We ran TPSS on Ir2CuPtAl4 (C222) and found that its D(E) averaged from about 0.2 eV below to about 0.2 eV above E_F is 0.307 states/eV per atom.
We ran r²SCAN+rVV10 on HfCoNiSi2 (I-4m2) and found that its D(E) averaged from about 0.2 eV below to about 0.2 eV above E_F is 0.375 states/eV per atom, its near-E_F spin polarization is 4.55 % and its largest atomic spin magnetic moment is 0.915 Bohr magnetons.
When Zr2N2Te (P63/mmc) is calculated with r²SCAN-L, the D(E) averaged from about 0.2 eV below to about 0.2 eV above E_F is 0.091 states/eV per atom.
We ran DFT (PBEsol) on NiCu2Sn2 (P-6m2) and found that its D(E) averaged from about 0.2 eV below to about 0.2 eV above E_F is 0.258 states/eV per atom.
When Zr3Ir2PdAl3 (P-62m) is calculated with HSEsol, the D(E) averaged from about 0.2 eV below to about 0.2 eV above E_F is 0.373 states/eV per atom.
When Cd2SeTe (P4/mmm) is calculated with TASK, the D(E) averaged from about 0.2 eV below to about 0.2 eV above E_F is 0.153 states/eV per atom and the ⟨v_F⟩ is 3.855 10⁵ m/s.
We ran BEEF-vdW on CaLaCu (Cmcm) and found that its D(E) averaged from about 0.2 eV below to about 0.2 eV above E_F is 1.201 states/eV per atom.
When TaMoCo2 (Cmmm) is calculated with WC, the D(E) averaged from about 0.2 eV below to about 0.2 eV above E_F is 0.956 states/eV per atom and the ⟨v_F⟩ is 3.965 10⁵ m/s.
When MgPt5 (Cmmm) (+0.75% uniaxial strain along [100]) is calculated with DFT-LDA, the D(E) averaged from about 0.2 eV below to about 0.2 eV above E_F is 0.811 states/eV per atom.
When Sc3Se2S (Immm) (+1% uniaxial strain along [001]) is calculated with rSCAN, the D(E) averaged from about 0.2 eV below to about 0.2 eV above E_F is 0.517 states/eV per atom.
We ran DFT-LDA on TaNbWMo (F-43m) and found that its D(E) averaged from about 0.2 eV below to about 0.2 eV above E_F is 0.561 states/eV per atom and its ⟨v_F⟩ is 8.290 10⁵ m/s.
We ran PBEsol+D3(BJ) on Cu2HgGeS2Te2 (Fmm2) (+1.6% biaxial strain in the (010) plane) and found that its D(E) averaged from about 0.2 eV below to about 0.2 eV above E_F is 0.124 states/eV per atom, its energy relative to the unstrained structure is 3.910 meV per atom and its half-trace of the in-plane stress tensor (compression negative) is 1.793 GPa.
When ScNbMoGa (P4mm) (+0.5% biaxial strain in the (110) plane) is calculated with r²SCAN+rVV10, the D(E) averaged from about 0.2 eV below to about 0.2 eV above E_F is 0.660 states/eV per atom, the ⟨v_F⟩ is 3.341 10⁵ m/s, the energy relative to the unstrained structure is 0.529 meV per atom and the half-trace of the in-plane stress tensor (compression negative) is 1.012 GPa.
When InBSb2 (P-4m2) is calculated with DFT (PBEsol), the D(E) averaged from about 0.2 eV below to about 0.2 eV above E_F is 0.145 states/eV per atom.
We ran SCAN on Zr2W3N5 (P-6m2) (on the lattice of Ti2W3N5) and found that its D(E) averaged from about 0.2 eV below to about 0.2 eV above E_F is 0.254 states/eV per atom.
We ran HSE06 hybrid DFT on LaHf2CoIr (Cmcm) and found that its D(E) averaged from about 0.2 eV below to about 0.2 eV above E_F is 0.710 states/eV per atom.
When Au2SnInSb (P3m1) is calculated with SG4, the D(E) averaged from about 0.2 eV below to about 0.2 eV above E_F is 0.430 states/eV per atom.
We ran HSE06 hybrid DFT on W2RuNi (I4/mmm) and found that its D(E) averaged from about 0.2 eV below to about 0.2 eV above E_F is 0.339 states/eV per atom and its ⟨v_F⟩ is 8.528 10⁵ m/s.
When NbZn2 (P6/mmm) is calculated with AM05+SOC, the D(E) averaged from about 0.2 eV below to about 0.2 eV above E_F is 0.376 states/eV per atom and the ⟨v_F⟩ is 3.720 10⁵ m/s.
We ran MN15-L on zirconium monoxide (ZrO) (P-62m) (on the lattice of TiO) and found that its D(E) averaged from about 0.2 eV below to about 0.2 eV above E_F is 0.043 states/eV per atom.
When HfNb2TaN4 (P3m1) is calculated with MS0, the D(E) averaged from about 0.2 eV below to about 0.2 eV above E_F is 0.175 states/eV per atom.
We ran HSE06 hybrid DFT on Hf2ZrCN2 (P3m1) (+3% uniaxial strain along [11-20], other dimensions held) and found that its D(E) averaged from about 0.2 eV below to about 0.2 eV above E_F is 0.230 states/eV per atom, its energy relative to the unstrained structure is 16.17 meV per atom and its uniaxial tensile stress (negative in compression) is 13.55 GPa.
We ran HSE12s+SOC on W2MoGeC4 (P3m1) (on the lattice of W2MoSiC4) and found that its D(E) averaged from about 0.2 eV below to about 0.2 eV above E_F is 0.341 states/eV per atom.
We ran DFT (PBEsol) on HfTaTiSi6 (P2) and found that its D(E) averaged from about 0.2 eV below to about 0.2 eV above E_F is 0.280 states/eV per atom, its G_VRH is 133.4 GPa, its aggregate Young's modulus Y (VRH) is 315.4 GPa, its VRH Poisson's ratio is 0.183, its polycrystalline longitudinal sound velocity is 6.873 km s⁻¹ and its S-wave velocity of the polycrystalline material is 4.283 km s⁻¹.
When BaSrZn2SiGe (P3m1) is calculated with HSE06 hybrid DFT, the D(E) averaged from about 0.2 eV below to about 0.2 eV above E_F is 0.143 states/eV per atom.
We ran r²SCAN-L on HfNbC (Fmmm) and found that its D(E) averaged from about 0.2 eV below to about 0.2 eV above E_F is 0.482 states/eV per atom.
We ran HSE06 hybrid DFT on A15 Nb3Sn (Pm-3n) and found that its D(E) averaged from about 0.2 eV below to about 0.2 eV above E_F is 1.181 states/eV per atom.
We ran DFT (PBEsol) on TaHfInC (P-3m1) (on the lattice of TaNbInC) and found that its D(E) averaged from about 0.2 eV below to about 0.2 eV above E_F is 0.284 states/eV per atom.
We ran r2SCAN meta-GGA on ScNiAl (P-62m) and found that its D(E) averaged from about 0.2 eV below to about 0.2 eV above E_F is 0.757 states/eV per atom.
We ran AM05 on WPd4 (I4/m) and found that its D(E) averaged from about 0.2 eV below to about 0.2 eV above E_F is 0.755 states/eV per atom.
When CuNiH3 (Pm-3m) is calculated with HSE06 hybrid DFT, the D(E) averaged from about 0.2 eV below to about 0.2 eV above E_F is 0.115 states/eV per atom.
When NbPt (P4/mmm) is calculated with DFT (PBEsol), the D(E) averaged from about 0.2 eV below to about 0.2 eV above E_F is 0.576 states/eV per atom, the ⟨v_F⟩ is 6.309 10⁵ m/s, the G_VRH is 128.8 GPa, the aggregate Young's modulus Y (VRH) is 331.4 GPa, the C11 is 475.6 GPa and the C12 is 96.68 GPa.